Relaxed structures from a DFT study of the aqueous equilibrium [Zr(H2PO4)(OH)(H2O)6]²⁺ ⇌ [Zr(HPO4)(OH)(H2O)4]⁺ + 2 H2O + H⁺; ligand, in any protonation state: phosphate

They can include metastable forms and fragments. Learned potentials proposed many of the starting structures.

A dissolved species (10 H, 9 O, 1 P and 1 Zr atoms, charge +1, singlet), relaxed in B3LYP-D4 in a continuum of water:
21
pbc="F F F"
Zr -0.069 0.543 0.003
O -1.988 -0.365 0.35
P -1.842 -0.596 1.889
O -0.421 0.029 2.063
O -1.729 -2.175 2.147
O -2.925 -0.089 2.762
O -0.516 2.409 0.033
O -1.039 0.173 -2.005
O 1.888 0.751 1.098
O 0.774 -1.543 -0.38
O 1.541 1.092 -1.547
H -0.579 3.353 -0.149
H 2.737 0.768 0.625
H 1.343 1.825 -2.155
H 0.532 -2.041 -1.177
H -1.786 -0.448 -2.03
H 1.698 -1.762 -0.175
H 2.018 0.269 1.931
H -1.04 -2.613 1.617
H -0.52 0.039 -2.816
H 1.923 0.38 -2.087

A dissolved species (10 H, 9 O, 1 P and 1 Zr atoms, charge +1, singlet), relaxed in B3LYP-D4 in a continuum of water:
21
pbc="F F F"
Zr -0.565 1.065 0.205
O -1.474 -0.808 0.247
P -1.199 -2.29 -0.036
O -0.549 -2.387 -1.484
O -2.325 -3.237 0.076
O -0.009 -2.594 1.005
O 1.035 -0.056 1.387
O 0.776 0.14 -1.503
O 1.075 2.605 0.2
O -1.388 1.905 1.762
O -1.561 1.878 -1.264
H 0.03 -1.617 -1.686
H 0.347 -3.499 0.988
H 0.945 -1.035 1.389
H 1.977 0.149 1.275
H 0.738 0.575 -2.372
H 1.719 -0.008 -1.313
H 1.435 2.925 1.045
H 1.826 2.516 -0.411
H -1.261 1.908 2.721
H -1.573 1.865 -2.231

A dissolved species (12 H, 10 O, 1 P and 1 Zr atoms, charge +1, singlet), relaxed in B3LYP-D4 in a continuum of water:
24
pbc="F F F"
Zr 0.162 0.418 0.198
O -1.857 0.112 0.991
P -2.63 0.545 -0.286
O -1.402 0.929 -1.175
O -3.7 1.561 -0.14
O -3.312 -0.762 -0.927
O 0.912 -0.279 -1.952
O 0.414 -0.568 2.291
O -0.291 -1.842 -0.118
O 2.357 -0.126 0.463
O 1.218 2.102 -0.974
O 0.228 2.038 1.364
H 0.361 -2.433 -0.528
H 1.818 1.859 -1.697
H 1.567 -0.995 -2.004
H -0.21 2.026 2.228
H -0.441 -0.602 2.755
H 2.626 -0.97 0.864
H -2.695 -1.51 -1.025
H 0.757 -1.477 2.314
H 1.652 2.794 -0.449
H 0.185 -0.533 -2.544
H -0.706 -2.34 0.605
H 2.985 0.052 -0.256

A dissolved species (12 H, 10 O, 1 P and 1 Zr atoms, charge +1, singlet), relaxed in B3LYP-D4 in a continuum of water:
24
pbc="F F F"
Zr -0.403 0.436 0.325
O 1.146 -0.891 0.903
P 1.732 -2.117 0.175
O 2.159 -1.63 -1.263
O 0.789 -3.277 0.178
O 3.147 -2.474 0.798
O -2.392 0.476 -0.86
O -1.551 1.012 1.826
O -0.625 2.642 -0.351
O 0.366 0.245 -1.558
O 1.293 1.676 1.216
O -1.357 -1.627 0.406
H 0.061 0.584 -2.41
H 1.38 2.605 0.945
H -0.538 2.801 -1.306
H -0.746 -2.405 0.308
H -2.315 1.564 2.035
H -2.329 0.689 -1.806
H 3.114 -3.075 1.562
H -2.12 -1.767 -0.178
H -3.087 1.052 -0.499
H 1.538 -0.887 -1.571
H 2.178 1.278 1.201
H -1.441 3.092 -0.075

A dissolved species with 12 outer waters (34 H, 21 O, 1 P and 1 Zr atoms, charge +1, singlet), relaxed in B3LYP-D4 in a continuum of water:
57
pbc="F F F"
Zr -0.438 0.754 0.2
O -2.192 -0.52 0.492
P -2.032 -0.79 2.021
O -0.68 -0.036 2.229
O -1.828 -2.341 2.263
O -3.159 -0.344 2.889
O -1.366 2.44 0.352
O -1.063 0.267 -1.856
O 1.299 1.581 1.455
O 1.052 -0.871 -0.202
O 1.039 1.864 -1.169
H -1.26 3.416 0.333
H 2.055 1.789 0.881
H 0.74 2.742 -1.543
H 1.191 -1.244 -1.119
H -1.72 -0.471 -2
H 1.936 -0.924 0.262
H 1.633 0.946 2.159
H -1.12 -2.769 1.693
H -1.29 1.038 -2.457
H 1.372 1.342 -1.916
O 3.374 -1.378 0.963
H 3.527 -2.144 0.35
H 4.101 -0.758 0.802
O 1.887 -0.364 3.161
H 0.943 -0.576 3
H 2.389 -0.92 2.531
O 3.418 -3.387 -0.852
H 2.805 -3.016 -1.527
H 4.239 -3.581 -1.329
O 1.442 -2.211 -2.448
H 1.503 -1.819 -3.332
H 0.648 -2.802 -2.452
O 0.864 4.248 2.405
H 1.011 3.314 2.143
H 1.753 4.619 2.519
O 0.107 4.178 -2.084
H -0.164 4.654 -1.26
H 0.707 4.771 -2.561
O -2.745 -1.799 -1.859
H -2.756 -1.571 -0.904
H -2.122 -2.559 -1.926
O 0.023 -3.328 0.675
H 0.714 -3.87 1.086
H 0.457 -2.478 0.431
O -0.677 5.094 0.345
H -1.266 5.824 0.589
H -0.079 4.934 1.12
O -5.036 -2.109 3.824
H -4.342 -1.498 3.477
H -4.618 -2.983 3.808
O -0.752 -3.745 -1.934
H -0.514 -3.794 -0.978
H -0.871 -4.66 -2.231
O -1.647 2.401 -3.31
H -1.059 3.108 -2.958
H -1.433 2.335 -4.253

A dissolved species with 12 outer waters (34 H, 21 O, 1 P and 1 Zr atoms, charge +1, singlet), relaxed in B3LYP-D4 in a continuum of water:
57
pbc="F F F"
Zr -0.36 0.528 -0.013
O -2.489 0.078 0.018
P -2.585 -0.491 1.474
O -1.062 -0.379 1.824
O -2.986 -2.013 1.434
O -3.51 0.243 2.382
O -0.741 2.492 0.281
O -0.954 0.404 -2.112
O 1.274 0.707 1.56
O 0.552 -1.461 -0.494
O 1.482 1.259 -1.038
H -0.021 3.102 0.502
H 2.007 1.276 1.276
H 1.451 1.878 -1.815
H 0.909 -1.592 -1.416
H -1.806 -0.045 -2.367
H 1.296 -1.718 0.136
H 0.944 1.079 2.443
H -2.256 -2.634 1.073
H -0.355 0.421 -2.907
H 2.278 0.66 -1.121
O 0.312 1.701 3.784
H -0.567 2.072 3.504
H 0.815 2.458 4.119
O 0.751 -3.666 2.634
H 0.985 -4.453 3.148
H 0.408 -2.998 3.286
O 1.714 -1.683 -2.898
H 1.712 -2.496 -3.425
H 1.397 -0.961 -3.49
O 0.695 0.505 -4.212
H 0.981 1.433 -4.035
H 0.277 0.504 -5.087
O -2.061 2.649 2.785
H -1.693 2.682 1.873
H -2.66 1.87 2.758
O 2.415 -1.917 1.299
H 1.963 -2.611 1.836
H 2.173 -1.069 1.72
O -1.21 3.726 -2.183
H -1.147 3.311 -1.29
H -1.357 4.669 -2.014
O 1.193 2.923 -3.123
H 1.823 3.642 -3.281
H 0.334 3.344 -2.851
O -1.081 -3.52 0.55
H -0.576 -2.872 0.015
H -0.481 -3.693 1.315
O -3.345 -0.758 -2.401
H -3.298 -1.719 -2.52
H -3.307 -0.616 -1.427
O 3.536 -0.458 -1.208
H 3.081 -1.02 -1.874
H 3.464 -0.967 -0.382
O -0.237 -1.626 4.097
H -0.506 -1.095 3.309
H 0.428 -1.085 4.549

A dissolved species with 12 outer waters (36 H, 22 O, 1 P and 1 Zr atoms, charge +1, singlet), relaxed in B3LYP-D4 in a continuum of water:
60
pbc="F F F"
Zr -0.349 0.179 0.706
O 0.869 -1.304 1.606
P 1.707 -2.532 1.211
O 3.136 -2.076 0.769
O 0.986 -3.348 0.159
O 2.033 -3.371 2.495
O -2.429 0.521 -0.197
O -1.219 0.755 2.383
O -0.491 2.477 0.18
O 0.585 0.19 -1.169
O 1.569 1.198 1.39
O -1.249 -1.789 0.084
H 0.558 -0.649 -1.671
H 1.982 2.059 1.1
H -0.293 2.645 -0.774
H -0.566 -2.504 0.088
H -1.502 1.582 2.819
H -2.462 0.634 -1.184
H 1.272 -3.948 2.858
H -1.652 -1.817 -0.825
H -2.859 1.323 0.177
H 3.188 -1.32 0.058
H 2.293 0.578 1.562
H -1.427 2.78 0.309
O -1.901 3.351 3.271
H -1.102 3.86 3.008
H -2.192 3.713 4.121
O -1.994 -1.883 -2.506
H -2.743 -2.408 -2.824
H -2.166 -0.954 -2.787
O -3.073 2.984 0.837
H -3.602 3.712 0.481
H -2.857 3.214 1.773
O 2.75 3.526 0.878
H 2.054 4.084 1.287
H 2.777 3.798 -0.052
O 0.748 -2.445 -2.471
H -0.219 -2.377 -2.614
H 0.86 -2.826 -1.571
O -0.616 -5.464 0.815
H -1.521 -5.222 0.567
H -0.054 -4.713 0.505
O 0.133 -4.896 3.362
H -0.28 -5.165 2.5
H -0.552 -4.396 3.833
O 3.209 -1.597 -3.349
H 2.284 -1.887 -3.172
H 3.155 -1.039 -4.14
O -2.347 0.822 -2.887
H -1.581 1.442 -2.959
H -3.088 1.241 -3.349
O 3.26 -0.216 -0.96
H 3.379 -0.659 -1.836
H 2.311 0.077 -0.986
O -0.074 2.299 -2.517
H 0.588 2.69 -3.105
H 0.323 1.454 -2.139
O 0.331 4.466 1.963
H 0.063 3.822 1.268
H 0.058 5.332 1.622

A dissolved species with 12 outer waters (36 H, 22 O, 1 P and 1 Zr atoms, charge +1, singlet), relaxed in B3LYP-D4 in a continuum of water:
60
pbc="F F F"
Zr 0.327 0.762 -0.436
O 1.657 -0.817 0.169
P 1.944 -2.195 -0.464
O 2.451 -1.939 -1.931
O 0.706 -3.064 -0.427
O 3.166 -2.862 0.243
O -1.575 0.992 -1.717
O -0.868 1.748 0.943
O 0.613 2.789 -1.424
O 0.944 0.102 -2.288
O 1.981 1.74 0.622
O -0.945 -0.981 0.186
H 0.551 0.375 -3.128
H 2.061 2.72 0.801
H 0.201 2.873 -2.324
H -0.542 -1.866 0.011
H -1.839 1.696 0.851
H -1.858 0.149 -2.17
H 2.977 -3.163 1.213
H -1.924 -1.056 0.048
H -2.363 1.285 -1.192
H 1.93 -1.136 -2.293
H 2.625 1.278 1.233
H 0.25 3.527 -0.877
O -3.583 -1.226 -0.338
H -4.057 -2.01 -0.022
H -3.41 -1.365 -1.3
O -0.347 0.962 3.507
H -0.555 1.252 2.579
H -1.192 0.654 3.868
O -0.726 2.68 -3.758
H -1.288 2.087 -3.214
H -1.288 3.437 -3.982
O -2.478 -1.283 -2.815
H -2.877 -1.248 -3.697
H -1.842 -2.051 -2.822
O -3.573 1.468 0.049
H -4.373 1.988 -0.112
H -3.838 0.52 0.012
O -0.428 4.363 0.553
H -1.225 4.912 0.539
H -0.704 3.446 0.83
O 3.68 0.58 2.319
H 3.966 1.215 2.993
H 3.008 0.006 2.763
O 0.344 -4.829 1.637
H -0.483 -4.607 2.09
H 0.395 -4.207 0.871
O 1.531 -0.969 2.977
H 1.441 -0.948 2.001
H 0.831 -0.344 3.289
O 2.561 -3.551 2.642
H 2.196 -2.705 2.984
H 1.759 -4.093 2.436
O -0.736 -3.328 -2.734
H -1.165 -4.196 -2.715
H -0.209 -3.28 -1.899
O 2.199 4.327 1.222
H 2.733 4.813 0.574
H 1.265 4.575 1.027

A dissolved species with 12 outer waters (38 H, 23 O, 1 P and 1 Zr atoms, charge +1, singlet), relaxed in B3LYP-D4 in a continuum of water:
63
pbc="F F F"
Zr -0.795 0.344 0.639
O -0.289 2.101 -0.687
P -0.785 2.414 -2.108
O -0.319 3.843 -2.549
O -0.349 1.344 -3.086
O -2.354 2.567 -2.045
O 0.767 -1.397 1.2
O -1.422 -0.093 2.531
O 1.15 1.206 1.491
O -2.593 0.743 -0.321
O -1.831 -1.663 0.341
O 0.298 -0.412 -1.244
O -1.473 2.345 1.674
H 0.643 3.909 -2.898
H -2.673 1.853 -1.373
H 1.678 -1.102 1.047
H 0.683 -2.246 0.684
H -1.358 -1.001 2.857
H 1.337 2.169 1.328
H 1.375 1.005 2.442
H -3.186 -0.014 -0.422
H -1.745 -2.102 -0.551
H -1.682 -2.371 1.018
H 0.111 0.131 -2.064
H 0.233 -1.348 -1.488
H -1.199 2.418 2.621
H -1.126 3.123 1.211
O 3.524 3.087 -1.298
H 3.399 2.115 -1.14
H 4.48 3.244 -1.266
O 1.537 3.719 0.597
H 0.826 3.388 0.008
H 2.341 3.638 0.039
O 0.743 -2.02 3.884
H 0.804 -1.874 2.911
H 1.411 -2.692 4.083
O 2.1 4.061 -3.376
H 2.264 3.522 -4.166
H 2.681 3.678 -2.667
O 1.669 0.612 4.057
H 1.41 -0.336 4.144
H 2.594 0.662 4.342
O -0.909 1.846 4.303
H -1.171 1.019 3.819
H 0.05 1.71 4.425
O -1.946 -0.801 -3.792
H -1.409 0.005 -3.606
H -1.805 -0.99 -4.732
O -1.415 -2.836 -2.023
H -2.033 -3.578 -2.23
H -1.573 -2.142 -2.713
O 2.99 0.51 -0.611
H 2.215 0.134 -1.07
H 2.603 0.765 0.249
O -1.283 -3.695 2.089
H -0.79 -3.317 2.839
H -0.59 -3.987 1.464
O 0.483 -3.727 -0.14
H 1.28 -4.17 -0.466
H -0.071 -3.541 -0.929
O -3.158 -4.889 -2.57
H -2.732 -5.681 -2.935
H -3.614 -5.206 -1.773

A dissolved species with 12 outer waters (38 H, 23 O, 1 P and 1 Zr atoms, charge +1, singlet), relaxed in B3LYP-D4 in a continuum of water:
63
pbc="F F F"
Zr -1.085 -0.404 0.211
O -0.506 1.283 -1.016
P -0.948 2.107 -2.222
O 0.314 2.854 -2.818
O -1.652 1.265 -3.257
O -1.799 3.346 -1.759
O 0.245 -2.257 -0.212
O -1.024 -1.075 2.147
O 1.186 0.136 0.628
O -3.023 0.255 0.06
O -2.449 -2.364 0.225
O -1.474 -1.103 -1.957
O -1.162 1.554 1.543
H 1.032 2.226 -3.207
H -2.625 3.123 -1.196
H 1.002 -2.076 -0.794
H 0.623 -2.737 0.573
H -1.171 -2.019 2.334
H 1.332 1.1 0.799
H 1.622 -0.348 1.379
H -3.689 -0.423 -0.12
H -2.449 -2.777 -0.653
H -2.15 -3.058 0.861
H -1.665 -0.313 -2.529
H -0.739 -1.575 -2.425
H -1.19 1.391 2.51
H -0.377 2.136 1.405
O -1.407 -3.966 2.156
H -1.746 -4.353 2.976
H -0.424 -3.983 2.212
O 1.612 4.458 -0.929
H 2.541 4.555 -1.189
H 1.193 3.95 -1.658
O 0.615 -2.078 -3.4
H 0.832 -3.02 -3.472
H 1.35 -1.664 -2.894
O 2.027 1.232 -3.809
H 1.4 0.763 -4.413
H 2.209 0.583 -3.09
O 1.28 -3.516 1.932
H 1.97 -4.172 1.75
H 1.738 -2.728 2.322
O -0.945 0.562 4.147
H -1.018 -0.189 3.477
H -1.699 0.469 4.748
O -0.052 -0.002 -5.154
H -0.678 0.462 -4.552
H 0.12 -0.853 -4.697
O -3.853 2.697 -0.356
H -3.871 3.165 0.492
H -3.582 1.75 -0.138
O 2.35 -0.642 -1.758
H 2.011 -0.274 -0.905
H 3.26 -0.923 -1.582
O 1.25 2.789 1.166
H 1.73 3.124 1.938
H 1.424 3.428 0.424
O 1.59 0.018 4.971
H 2.058 0.848 5.147
H 0.659 0.282 4.76
O 2.387 -1.162 2.683
H 2.136 -0.728 3.545
H 3.354 -1.126 2.641
